First-principles data

Crystal	Space group	Method	Yttrium site moment [μ_B]	Chromium site moment [μ_B]
YCrFe11	Imm2	r²SCAN	-0.36	-2.97